DFT results

| crystal | symmetry | functional | remark | energy of formation [eV/atom] |
|---|---|---|---|---|
| rhombohedral magnesium tantalum nitride MgTaN2 | R-3m | hybrid DFT (HSE06) | - | -1.13 |
| orthorhombic cesium gold fluoride CsAu2F3 | Immm | DFT (r2SCAN) | - | -1.23 |
| monoclinic NaLiH2S2 | C2 | MS-PBEl | - | -0.77 |
| tetragonal La2PTe | P4/mmm | hybrid DFT (HSE06) | doubtful: it includes the strain energy of another functional's geometry | -1.77 |